Calculated properties

Crystal & Theory & Sc height above the topmost atoms of the clean surface [Å] & Sc offset from the lattice site [Å] & Shortest d(Sc–Ru) [Å] & Shortest d(Sc–Si) [Å] & Bader charge on Sc [e] & Maximum displacement of the host atoms [Å] \\
\hline
substitutional Sc at the Si site 2.1 Å below the Ru/Si-terminated CsCl-type RuSi(110) surface & rev-vdW-DF2 & -2.09 & 0.01 & 2.57 & 2.90 & 1.35 & 0.15 \\